Computed values

We ran r2SCAN+U on Co₂(TeO₃)F₂ [Pnma] and found that its maximum altermagnetic spin splitting is 0.15 eV, its average AM spin splitting is 0.020 eV and its energy of the lowest non-altermagnetic order relative to the lowest altermagnetic order is 0.3 meV per magnetic atom.